Calculated properties

bare, unpassivated (-111) surface of the monoclinic polymorph of ZrO2, surface O atom (bonded to 3 Zr, and to Si of the adsorbate; 0.5 Å below the adsorbate-free surface's top heavy atom) beside intact adsorbed SiH2(NHtBu)2, adsorbed at a surface density of 0.75 × 10¹⁴ per cm²
functional: PBEsol ΔSCF on r2SCAN+rVV10 geometries
remark: its lab check passed, but had no case like this
EB(O 1s) (adsorbate-free surface E_vac = 0, calibrated to one experimental line): 536.08 eV
EB(O 1s) − EB(substrate O 1s): 0.74 eV

hydroxylated monoclinic HfO2(-111), with 2.3 terminal OH, 2.3 bridging OH and 2.3 H2O per nm², surface O atom (bonded to 3 Hf, and to Mo of the adsorbate; 1.4 Å below the adsorbate-free surface's top heavy atom) beside intact adsorbed MoF6, coverage 0.76 per nm²
functional: r2SCAN ΔSCF on r2SCAN+rVV10 geometries
remark: its lab check passed, but had no case like this; a bond of the surface opens
EB(O 1s) (adsorbate-free surface E_vac = 0, calibrated to one experimental line): 535.97 eV
EB(O 1s) − EB(substrate O 1s): 1.23 eV
initial-state contribution to the O 1s core-level shift relative to the substrate peak: 1.41 eV
final-state component of the O 1s CLS (referenced to the substrate line): -0.18 eV

(101)-oriented α-cristobalite SiO2 with a single-silanol surface concentration of 4.9 × 10¹⁴ cm⁻², O atom (bonded to C and Ga; accepting 2 H bonds from O) of intact adsorbed GaMe2(OiPr), adsorbed at a surface density of 0.61 × 10¹⁴ per cm²
functional: HSE06 ΔSCF on r2SCAN+rVV10 geometries
remark: its lab check passed, but had no case like this
EB(O 1s) (adsorbate-free surface E_vac = 0, calibrated to one experimental line): 536.77 eV
EB(O 1s) − EB(substrate O 1s): -1.18 eV

bare a-Al2O3 surface, surface O atom (bonded to 2 Al, and to Ga of the adsorbate; level with the adsorbate-free surface's top heavy atom) beside intact adsorbed GaMe3, adsorbed at a surface density of 0.90 × 10¹⁴ per cm²
functional: r2SCAN ΔSCF on r2SCAN+rVV10 geometries
remark: its lab check passed, but had no case like this; one small patch, and a learned potential made the glass; partly dissociated, with a bond stretched by over 18%; at best metastable, as a reacted form is lower
EB(O 1s) (adsorbate-free surface E_vac = 0, calibrated to one experimental line): 536.47 eV
EB(O 1s) − EB(substrate O 1s): -0.41 eV
initial-state contribution to the O 1s core-level shift relative to the substrate peak: -0.26 eV
final-state component of the O 1s CLS (referenced to the substrate line): -0.15 eV

hydroxylated wurtzite ZnO(0001), with 5.6 bridging OH per nm², surface O atom (bonded to 2 H and Zn; donating 2 H bonds to O; 0.6 Å above the adsorbate-free surface's top heavy atom) beside reacted iPrOH (split into C3H7O (on Zn) and H (on O)), coverage 0.92 per nm²
functional: PBEsol ΔSCF on r2SCAN+rVV10 geometries
remark: the slab has an unscreened polarization field; the slab's own field lowers the top's lines by roughly 0.2 eV against the substrate's; other products may be lower
EB(O 1s) (adsorbate-free surface E_vac = 0, calibrated to one experimental line): 535.46 eV
EB(O 1s) − EB(substrate O 1s): 1.93 eV